DFT results

rMS-RPBEl predicts that Cu6 O8 Sn1 in Fm-3m, no. 225 (at 6 GPa) has a volume per atom of 12.7 Å3/atom. PBEsol predicts that Ba1 Ir1 O6 Si1 in P312, no. 149 (shear strain of +6.75% between the [0001] and [11-20] directions) has a magnetic moment per atom of 0.13 μ_B/atom. GAM gives Rb1 Sc2 Se4 Tl1 in P-6m2, no. 187 an elastic Debye temperature θD of 217.8 K. PBEsol gives As1 Sb2 Te1 in C2/m, no. 12 (ordering with P2/m symmetry, 50% of pairs unlike) (remark: doubtful: a label or description may not fit the structure that was computed) a DOS within ~0.4 eV of EF of 0.576 states/eV per atom and an energy relative to the ordered R-3m structure of 0.734 meV atom⁻¹. HSE06 predicts that CaAl2Bi2 in P63/mmc has a calculated band gap of 0.15 eV. PBEsol+DMFT gives Ga2 Mn1 O8 Sb1 in Cmmm, no. 65 a largest long-lived d-shell local moment in the paramagnetic state of 2.265 Bohr magnetons, a maximum instantaneous local moment of a d shell of 2.677 Bohr magnetons and a quasiparticle mass renormalisation of 1.893. TPSS gives WC-type TaN a DOS within ~0.2 eV of EF of 0.033 states/eV per atom. HSE06 predicts that Lu1 O3 Sb1 in R3m, no. 160 has a D_calc of 6.728 g/cm³, an avg. NN distance rNN of 2.014 angstrom, a lattice parameter along the a axis of 6.105 angstrom, a lattice constant c of 7.908 angstrom and an average Sb-site bond length (6 nearest neighbors) of 2.613 angstrom. r2SCAN+D3(BJ) predicts that 4Ha-TaSe2 (shear strain of +1.8% between the [1-100] and [0001] directions) has an avg. NN distance rNN of 2.591 angstrom, a min. Se–1NN distance of 2.589 angstrom and a largest Se–ligand distance in the first coordination shell of 2.597 angstrom. HSE06 predicts that CoNiFe6 in Cmmm has a DOS within ~0.2 eV of EF of 0.424 states/eV per atom, a DOS spin polarization near EF of -46.85 % and a maximum atom-resolved spin moment of 3.111 Bohr magnetons. PET-MAD-S 1.6+D3(BJ) (machine-learned potential) predicts that As1 Cl2 Sb1 Te2 in Cm, no. 8 (at the lattice parameters of Te2BiAsCl2) has an arithmetic mean of the Voigt and Reuss shear moduli of 11.09 GPa, a polycrystalline Young's modulus (Hill) of 26.27 GPa and an isotropic Poisson ratio (VRH) of 0.184. PBEsol predicts that As1 Cr1 Se1 in Pca2_1, no. 29 (AFM ↑↓↑↓) has an avg. NN distance rNN of 2.473 angstrom.